DFT results

| crystal | symmetry | case | theory | remark | result | lab value |
|---|---|---|---|---|---|---|
| zinc-blende CdS | F-43m | +2% uniaxial strain along [110] | LDA | - | orientationally averaged effective hole mass (harmonic average) 0.258 m_e; strain energy 1.535 meV per atom; uniaxial normal stress (compression negative) 1.043 GPa | unstrained CdS (wurtzite, P63mc): hole mass = 0.8 m_e |
| monoclinic Cs₃RhF₆ | C2/m | -2% uniaxial strain along [010] | r2SCAN | - | a-axis lattice constant 11.40 Å; lattice constant b 6.394 Å; unit cell dimension c 6.983 Å; theoretical density 4.824 g cm⁻³; mean nearest-neighbour distance 2.277 Å; shortest center-to-vertex distance in the Rh coordination polyhedron 1.992 Å | - |
| rhombohedral CuScSeTe | R3m | -1.5% uniaxial strain along [11-20] | PBEsol | - | average volume per atom 26.2 Å^3/atom | - |
| monoclinic IrNiCu₂ | C2/m | +1% biaxial strain in the (100) plane | HSE06 | - | density of electronic states g(E) within roughly 0.2 eV on either side of the Fermi level 0.363 states/eV per atom; mean carrier speed at the Fermi energy 5.726 10⁵ m/s; strain energy 3.456 meV per atom; average in-plane stress (σ_xx + σ_yy)/2 (tensile > 0) 4.495 GPa | - |
| cubic cesium fluoride | Fm-3m | on the lattice of TlF | SCAN | - | calculated min. direct gap 5.651 eV | - |
| orthorhombic Mg₂SbAs₃ | Cmc2₁ | at 2 GPa | PBEsol | - | electron effective mass 0.34 m_e | - |
| orthorhombic In₄GaB₂P₇ | Imm2 | +2% biaxial strain in the (010) plane | PBEsol | - | lowest photon energy hν with α ≥ 10 μm⁻¹ 1.927 eV; spectral reflectance at 589 nm 40.42 %; 589 nm refractive index 4.365; extinction coefficient at 589 nm 0.723; 193 nm refractive index 1.200; extinction coefficient at 193 nm 2.536 | - |
| trigonal RbLiIrCl₆ | P-31c | - | PET-OMat-S (machine-learned potential) | - | modulus of rigidity (Hill average) 6.20 GPa; E_Hill 16.18 GPa; largest normal-mode wavenumber at the simulation cell's Brillouin-zone center 337.3 cm^-1; relative energy vs. P312 ordering -0.119 meV per atom; Poisson's ratio (Voigt–Reuss–Hill average) 0.304; longitudinal sound speed in the polycrystalline material 2.659 km/s | - |
| monoclinic C₁₈H₈N₄O₂ | C2/m | +2% uniaxial strain along [100] | HSE06+D3(BJ) | - | calculated VBM–CBM gap 2.80 eV | - |
| trigonal Ta₂MoSe₄Te₂ | P3m1 | +1.5% biaxial strain in the (0001) plane | HSE06 | - | calculated VBM–CBM gap 0.00 eV | - |
| VMo2 | I4/mmm | - | HSE06 | - | density of electronic states g(E) within roughly 0.2 eV on either side of the Fermi level 0.368 states/eV per atom; mean carrier speed at the Fermi energy 8.551 10⁵ m/s | - |
| cubic Ir₇Co | Fm-3m | - | PBEsol | - | c44 273.5 GPa; highest spin magnetic moment among all atomic sites 0.670 Bohr magnetons; Poisson's ratio (Voigt–Reuss–Hill average) 0.230; longitudinal sound speed in the polycrystalline material 5.559 km/s; shear sound speed (polycrystalline) 3.291 km/s; Debye temperature (elastic) 454.1 K | - |
| tetragonal NbAu | P4/mmm | +1% biaxial strain in the (001) plane | PET-OMat-S (machine-learned potential) | - | strain energy 2.510 meV per atom; average in-plane stress (σ_xx + σ_yy)/2 (tensile > 0) 2.321 GPa | - |
| orthorhombic lithium trisilicate | Pbcm | - | AM05 | - | calculated VBM–CBM gap 5.52 eV | - |
| orthorhombic SrCu₂O₃ | Cmmm | +1.2% shear strain between [001] and [010] | r2SCAN | - | mean nearest-neighbour distance 2.017 Å; shortest center-to-vertex distance in the O coordination polyhedron 1.895 Å; longest center-to-vertex distance in the O coordination polyhedron 1.967 Å | - |
| BaCa2Sn4 | Immm | - | WC | - | density of electronic states g(E) within roughly 0.2 eV on either side of the Fermi level 0.471 states/eV per atom | - |
| tetragonal carbon dioxide | P4₂/mnm | at 8 GPa | rev-vdW-DF2 | - | median energy of optical transitions 9.122 eV | - |
| tetragonal cobalt oxyfluoride | P4₁2₁2 | spins 90° spiral | PBEsol | - | total magnetic moment per atom 0.00 Bohr magnetons per atom | - |
| Mn3Ga | P63/mmc | - | PBEsol+SOC | not the ground state | total magnetic moment per atom 0.78 Bohr magnetons per atom | Mn3Ga (tetragonal D0_22, I4/mmm): saturation moment per atom = 0.25 μB (approximate value) |
| Mg2Hg3Te5 | I-4m2 | - | PBEsol | - | E_form -0.40 eV per atom | - |
| tetragonal LuCoGe₃ | I4mm | - | PBEsol | - | bulk modulus B 112 GPa | - |
| orthorhombic Co₄SSe₂Te | C222 | - | r2SCAN | - | average volume per atom 17.1 Å^3/atom | - |
| orthorhombic BaGa₄O₇ | Pmn2₁ | - | PBEsol+D3 | - | electron effective mass 0.34 m_e | - |
| triclinic C₇H₈O₂Te | P-1 | at 2 GPa | r2SCAN+D3(BJ)-ATM | doubtful: the cell isn't fully relaxed | electron effective mass 1.77 m_e | - |